DFT results

formula & space group & case & functional & result \\
\hline
ScInSb2Te6 & R3m & on the lattice of ScBiSb2Te6 & r²SCAN+rVV10 & density of electronic states g(E) within roughly 0.2 eV on either side of the Fermi level 0.137 states/eV per atom \\
Ba$_2$AuAs (barium gold arsenide) & R$\bar{3}$m & - & HSE06 hybrid DFT & CBM effective mass 0.32 m0 \\
CsLiCdTe$_2$ (cesium lithium cadmium telluride) & I$\bar{4}$m2 & - & r2SCAN meta-GGA & crystallographic density D$_x$ 4.882 g/cc; nearest-neighbor distance averaged over all atoms 3.098 Å; a 4.665 Å; c-axis length 15.86 Å; average distance from the Te site to its 4 nearest neighbors 2.868 Å \\
SnHfF$_6$ (tin hafnium fluoride) & Fm$\bar{3}$m & - & DFT (PBEsol) & computed E$_{gap}$ 4.48 eV \\
NbPd$_3$ intermetallic & P6$_3$/mmc & - & DFT (PBEsol) & ρ$_{ph}$(300 K) in the ab plane 19.80 μΩ-cm; phonon-limited electrical resistivity ρ$_c$ at 300 K 40.54 μΩ-cm; dimensionless electron–phonon coupling λ$_{el}$-ph 0.367; conduction-electron mean free path at 300 K 9.237 nm \\
TaAl$_2$ intermetallic & P4/mmm & - & r2SCAN meta-GGA & crystallographic density D$_x$ 6.152 g/cc; nearest-neighbor distance averaged over all atoms 2.761 Å; a 4.792 Å; c-axis length 2.761 Å; average distance from Al to its 15 nearest neighbors 3.466 Å \\
MgCN$_2$ (magnesium carbodiimide) & R$\bar{3}$m & - & DD-r²SCANH & computed E$_{gap}$ 6.47 eV \\
ordered Si$_{0.5}$Ge$_{0.5}$ & P$\bar{3}$m1 & -0.75% biaxial strain in the (0001) plane & Tersoff (force field) & cell volume per atom 21.0 Å³ per atom \\